Simulation summary

Calculations on SrMgGa$_{3}$ (I-4m2) with r2SCAN meta-GGA yield a mean interband ε2 from 800 to 2500 nm of 22.

With r2SCAN meta-GGA, we obtain for Hf3TaN2 (Cmcm) a mean interband ε2 from 800 to 2500 nm of 22.